Simulation summary

According to OFR2, a neutral Ag interstitial (Ag$_{i}$) in Ag$_3$RbSe$_2$ in P-3m1 (36-atom cell, μ$_i$ = μ$_i$(pure element)) (remark: doubtful: it includes the strain energy of another functional's geometry) has an energy of formation of 1.39 eV.
At the SOGGA level, the (110) surface plane of Al$_4$NiIr$_2$Ru in P4mm (10.5 Å thin film) shows a workfunction of 4.94 eV.
At the GGA-PBEsol level, the neutral Sc vacancy (VSc) (site 2 of 2) in Al$_3$Ga$_2$Sc$_3$P$_8$ in Cmm2 (supercell of 32 atoms) (remark: doubtful: the cell, or its vacuum, may be too small for this result) shows a net spin magnetization integrated over the cell of 0.332 μ_B and a largest on-site spin moment of 0.049 μ_B.
According to r2SCAN meta-GGA, Li$_9$Si$_2$Ge in Immm has a cell volume per atom of 14.5 Å^3/atom.
At the GGA-PBEsol level, a (100)-oriented film of Fe$_4$YGe$_2$ (approx. thickness 7 Å, Sn instead of the outermost Ge) shows a mean distance to the closest neighbouring atom of 2.391 Å, a distance between the outermost atomic planes of 7.564 Å and a nearest-neighbor distance between a substituted site and the rest of the film of 2.550 Å.
According to BEEF-vdW, a Cd substitutional on Ca (CdCa) in Pd$_6$Ca$_2$As$_3$ in P31m (site fraction 1/6) has a substitution energy E$_{sub}$ of 2.49 eV.
At the DFT-LDA level, the neutral Ga vacancy (VGa) in GaCsBr$_4$ in Pnma (24-atom cell, μ$_i$ = μ$_i$(pure element)) (remark: doubtful: it includes the strain energy of another functional's geometry) shows an energy of formation of 5.01 eV.
At the GGA-PBEsol level, the (001) surface plane of Al$_2$AuCa in Cmcm (3.5 Å thin film) shows an electronic density of states near the Fermi level (within about 0.2 eV) of 0.842 states/eV per atom.
According to HSE06 hybrid DFT, the (11-20) surface plane of Hg$_2$U in P6/mmm (12.7 Å thin film) has a theoretical electronic band gap of 0.00 eV.
At the MS1 level, a neutral Pt-on-Pu antisite (PtPu) in cubic Laves phase Pt$_2$Pu (supercell of 24 atoms) shows an electronic density of states near the Fermi level (within about 0.4 eV) of 1.954 states/eV per atom, a spin polarization around the Fermi energy of 75.84 %, a net spin magnetization integrated over the cell of 34.9 μ_B and a largest on-site spin moment of 5.163 μ_B.
At the r2SCAN meta-GGA level, the neutral O vacancy (Vac$_{O}$) in RbH$_4$VO$_2$F$_4$ in C2/c (24-atom cell, μ$_i$ = μ$_i$(pure element)) shows an energy of formation of 3.93 eV.
According to r2SCAN meta-GGA, the (100) surface plane of In$_3$Zn$_2$ in P4/mbm (10.8 Å thin film) has a mean distance to the closest neighbouring atom of 2.720 Å, a film thickness (nucleus to nucleus) of 9.373 Å and a smallest interatomic separation of 2.532 Å.
At the r2SCAN meta-GGA level, the (110) surface of TiFeCuAl in F-43m (16.6 Å film) shows an electronic density of states near the Fermi level (within about 0.2 eV) of 0.782 states/eV per atom.
At the r²SCAN+SOC level, the (001) surface plane of Mo$_6$W$_5$Ta in Immm (6.7 Å thin film) shows a workfunction of 4.79 eV.
At the PET-OMat-S (machine-learned potential) level, the (10-10) surface plane of GaScN$_2$ in R-3m (4.5 Å thin film) shows an E$_{surf}$ of 1.93 J m-2.
At the HSE06 hybrid DFT level, the (100) surface plane of CrW$_3$B$_4$ in Imm2 (4.6 Å thin film) shows an electronic density of states near the Fermi level (within about 0.2 eV) of 0.325 states/eV per atom, a spin polarization around the Fermi energy of -12.39 % and a largest on-site spin moment of 3.159 μ_B.
According to GGA-PBEsol, the neutral Sc vacancy (VSc) (site 1 of 4) in AlSc$_7$N$_8$ in Pmmm (supercell of 32 atoms) (remark: doubtful) has a net spin magnetization integrated over the cell of 0.393 μ_B and a largest on-site spin moment of 0.065 μ_B.
At the HSE06 hybrid DFT level, GeSb$_2$Te$_4$ in R3m shows a theoretical largest gap near E$_F$ of 0.414 eV and a theoretical occupied-unoccupied gap of 0.414 eV.
At the EV93 level, a Zn substitutional on Ir (ZnIr) in Cu3Au-type Ir$_3$Nb (site fraction 1/24) shows an electronic density of states near the Fermi level (within about 0.4 eV) of 0.432 states/eV per atom.
At the HSE06 hybrid DFT level, a neutral Zn-on-Te antisite (ZnTe) (site 4 of 4) in Zn$_5$SeTe$_4$ in Cm (supercell of 30 atoms) shows a theoretical largest gap near E$_F$ of 1.103 eV and a theoretical occupied-unoccupied gap of 1.103 eV.
According to GGA-PBEsol, the neutral La vacancy (VLa) (next to 4 Cl and 2 In) in InLa$_4$Cl$_5$ in C2/m (30-atom cell, μ$_i$ = μ$_i$(pure element)) has an energy of formation of 1.41 eV.
According to LDA (VWN), PbSnBeMgP$_4$ in I-4 (remark: doubtful: it includes the strain energy of another functional's geometry) has a mixing energy relative to MgBeSn$_2$P$_4$ and MgBePb$_2$P$_4$ in the I-4 structure of 6.225 meV/atom.
At the r²SCAN+SOC level, the (110) surface of Sn3Te in P4/mmm (9.2 Å film) (remark: doubtful: it includes the strain energy of another functional's geometry) shows an E$_{surf}$ of 0.33 J m-2.
At the HSE06 hybrid DFT level, a N substitutional on O (NO) (site 3 of 3) in Sc$_2$LuLaO$_6$ in Imm2 (site fraction 1/18) shows a theoretical largest gap near E$_F$ of 2.489 eV, a theoretical occupied-unoccupied gap of 2.070 eV, a net spin magnetization integrated over the cell of 1 μ_B and a largest on-site spin moment of 0.730 μ_B.
At the GW (G₀W₀@r²SCAN) level, a Mn substitutional on Si (MnSi) in thortveitite-type Sc$_2$Si$_2$O$_7$ (site fraction 1/6) shows a theoretical largest gap near E$_F$ of 3.210 eV and a theoretical occupied-unoccupied gap of 3.210 eV.
At the r²SCAN+SOC level, the (110) surface plane of Ga$_5$PtRh$_4$ in P4/mmm (6.2 Å thin film) (remark: doubtful: it includes the strain energy of another functional's geometry) shows an E$_{surf}$ of 1.43 J m-2.
According to r²SCAN+SOC, the (100) surface plane of BaPt$_2$GeBi in P2$_1$/m (9.5 Å thin film) has an E$_{surf}$ of 0.59 J m-2.
According to r²SCAN+SOC, the (110) surface plane of La$_5$CS$_4$ in I4/m (19.3 Å thin film) has an electronic density of states near the Fermi level (within about 0.2 eV) of 0.418 states/eV per atom.
At the PET-OMat-S (machine-learned potential) level, S substituting for N (site 4 of 4) in Sc6GaN7 in C2/m (1 in 21) shows a substitution energy E$_{sub}$ of 1.19 eV.
According to HSE12, ZnNi$_4$O$_8$ in R-3m (remark: not the ground state) has a largest on-site spin moment of 1.760 μ_B.
At the r²SCAN+D3(BJ) level, a 2D sheet of 6H-PbI$_2$ (2 ML) shows an EA of 3.74 eV.
At the HSE06 hybrid DFT level, the neutral O vacancy (VO) (site 2 of 4) in SiP$_2$O$_7$ in P2$_1$/c (supercell of 40 atoms) shows a theoretical largest gap near E$_F$ of 5.633 eV and a theoretical occupied-unoccupied gap of 5.633 eV.